Simulation summary

| Crystal | Space group | Case | Functional | Remark | ΔEf [eV/atom] | lab value |
|---|---|---|---|---|---|---|
| ZrHfSe4 (zirconium hafnium selenide) | P4/mmm | - | DFT-PBEsol | - | -1.0 | - |
| ZrMoN2 | P4/mmm | - | DFT-PBEsol | - | -1.1 | - |
| La2CH2 | I-4m2 | - | LAK | - | -0.3 | - |
| HgZnSe2 (mercury zinc selenide) | P3m1 | - | DFT-PBEsol | - | -0.4 | - |
| Mg3SnO | Pm-3m | - | DFT (LDA) | - | -1.3 | - |
| B2NP | P-6m2 | - | rev-vdW-DF2 | - | 0.1 | - |
| Nb2TiVO8 (niobium titanium vanadium oxide) | Cm | - | DFT-r2SCAN | doubtful: it includes the strain energy of another functional's geometry | -2.9 | - |
| Sr4Te3Se | Pm-3m | - | DFT-PBE | - | -1.8 | - |
| W2Ti2Se7Te | P3m1 | - | r2SCAN+rVV10 | doubtful: it includes the strain energy of another functional's geometry | -0.8 | - |
| AlZr3C2 MAX phase | P63/mmc | - | r2SCAN+rVV10 | doubtful: it includes the strain energy of another functional's geometry | -0.9 | - |
| BAs | P63/mmc | - | DFT (LDA) | - | 0.4 | - |
| IrWO5 (iridium tungsten oxide) | Amm2 | - | PBE+rVV10L | doubtful: it includes the strain energy of another functional's geometry | -1.4 | - |
| CdSnAs2 (cadmium tin arsenide) | Aem2 | - | SCAN | doubtful: it includes the strain energy of another functional's geometry | -0.1 | CdSnAs2 (I-42d): formation enthalpy -60.7 kJ/mol |
| ScGeBi3Se7 | P3m1 | - | rev-vdW-DF2 | - | -0.6 | - |
| Al2SnGeO6 | R3 | - | MACE-MPA-0 (machine-learned potential) | - | -2.2 | - |
| ZrSSe | - | 2D sheet | r2SCAN+rVV10 | doubtful: it includes the strain energy of another functional's geometry | -1.6 | - |